First-principles data

* hexagonal InPd2Ce in P6_3/mmc, (11-20) slab: RPBE (remark: on (11−20), next to Ce and Pd) barrier to splitting gaseous N2 in RPBE 1.33 eV, barrier to splitting adsorbed N2 in RPBE 1.42 eV, transition-state energy for splitting N2 in RPBE 1.332 eV